compound, symmetry, system, method, remark, result
Sn3SbBi3, P-1, -, PET-OMat-S (machine-learned potential), -, ΔHf 0.1 eV atom⁻¹
sodium hexafluoroscandate (Na3ScF6), P21/c, "(001)-oriented surface, 4.1 Å film", HSE06, -, calculated minimum direct band gap 7.694 eV
(100) Ba2Au5Ga surface, I4mm, 16.3 Å film, HSE12, doubtful: it includes the strain energy of another functional's geometry, surface formation energy 0.6 J m-2
Pt2BiSb, P-6m2, "neutral Pt interstitial, 32-atom cell, from the pure elements", r²SCAN, -, formation enthalpy 1.1 eV